Simulation summary

Formula & Case & Theory & Remark & Reaction energy per added molecule (on going from 3.49 to 5.23 per nm², negative if favourable) [eV] \\
\hline
clean rutile TiO$_2$ (110) surface & ordered monolayer of the sulfonic acid C4H10O3S (R-SO3H → RSO3* + H*, R = butyl, H* on a surface anion) & BEEF-vdW on rev-vdW-DF2 geometries & not checked against measurements; sensitive to the slab's thickness; a small difference, which magnifies errors; at one density or more, not every molecule is bonded to the surface; at one density or more, protons moved, so the layer isn't quite the equation's product & -0.4 \\